CaF2 (space group Fm-3m), Nb on Ca's site, with the pure elements as reservoirs by DFT-HSE06 (remark: a hybrid suits this metal reservoir poorly; not checked against measurements) -> energy of defect formation with the Fermi level at the gap centre 3.30 eV, thermodynamically stable charge state at EF = E_VBM + Eg/2 1 e, defect formation energy of the +3 charge state for EF at the valence band edge -9.59 eV, defect formation energy of the +2 charge state for EF at the valence band edge -6.11 eV, defect formation energy of the +1 charge state for EF at the valence band edge -1.42 eV, defect formation energy of the 0 charge state for EF at the valence band edge 6.65 eV
zinc blende cadmium(II) telluride (space group F-43m), Ru-on-Cd substitution (RuCd), μi = μi(pure element) for every species by DFT-HSE06 (remark: a hybrid suits this metal reservoir poorly; not checked against measurements) -> energy of defect formation with the Fermi level at the gap centre 2.57 eV, thermodynamically stable charge state at EF = E_VBM + Eg/2 0.00 e, defect formation energy of the +2 charge state for EF at the valence band edge 1.94 eV, defect formation energy of the +1 charge state for EF at the valence band edge 2.09 eV, defect formation energy of the 0 charge state for EF at the valence band edge 2.57 eV, defect formation energy of the -1 charge state for EF at the valence band edge 3.56 eV
Ga7AlAs8 (space group F-43m), Pb on Al's site, an ordered alloy, with the pure elements as reservoirs by r2SCAN with HSE06 band edges (remark: not checked against measurements) -> energy of defect formation with the Fermi level at the gap centre 2.00 eV, thermodynamically stable charge state at EF = E_VBM + Eg/2 1 e
cubic boron monoarsenide, Re-on-B substitution (ReB), μi = μi(pure element) for every species by r2SCAN with HSE06 band edges (remark: not checked against measurements) -> energy of defect formation with the Fermi level at the gap centre 4.07 eV, thermodynamically stable charge state at EF = E_VBM + Eg/2 0.00 e